crystal  system  method  remark  C 1s core ionization energy (relative to the vacuum level of the surface with no adsorbate, calibrated using one experimental peak) [eV]
α-cristobalite SiO2(101) with 4.9 single silanols per nm²  C atom (in C4H9AlO; bonded to 3 H and C; one of 2 alike) of the adsorbed product of the step O-AlMe(OiPr)* + H → O-AlMe(OCMe2)* + H2 (earlier: AlMe2(OiPr) monomer binds at O-H and loses Me as CH4), coverage 0.61 per nm²  HSE06 ΔSCF on r2SCAN+rVV10 geometries  its lab check passed, but had no case like this; the product may have lower forms  289.98
amorphous HfO2 with 6.7 OH per nm²  C atom (bonded to H and 2 C; one of 5 alike) of intact adsorbed aniline, coverage 0.84 per nm²  r2SCAN ΔSCF on r2SCAN+rVV10 geometries  its lab check passed, but had no case like this; one small patch, and a learned potential made the glass  289.46